First-principles data

hybrid DFT (HSE06) gives TaMo₈ [I4/mmm] an elastic constant C33 of 519.9 GPa, an elastic constant C44 of 111.9 GPa, a Poisson's ratio (Hill average) of 0.292, a longitudinal speed of sound in a polycrystal of 6.406 km/s, a transverse speed of sound in a polycrystal of 3.472 km/s and an elastic Debye temperature of 461.1 K.
rVV10 gives Te₄Sb₃AsCl₄ [Cm] a calculated band gap of 0.6 eV.
DFT-PBEsol predicts that Cu3Te2 [P-3m1] has a bulk modulus of 83 GPa.
hybrid DFT (HSE06) predicts that TiWZn₄ [P4/mmm] has a lowest optical phonon at the zone centre (negative if imaginary) of 69.72 cm⁻¹.
r2SCAN+D3(BJ)-ATM gives AsBi3P2 [Cm] a volume of 28 Å³/atom.
GFN1-xTB (tight binding) predicts that ordered Sn₀.₁₂₅Ge₀.₁₂₅Si₀.₇₅ [Pmm2] (at a pressure of 2 GPa) has a volume of 23 Å³/atom.
r2SCAN+rVV10 predicts that NbWS₂Te₂ [P-6m2] has a volume of 22 Å³/atom.
GW (G0W0@r2SCAN) gives Sn2HfSiO8 [Imm2] a calculated band gap of 4.2 eV.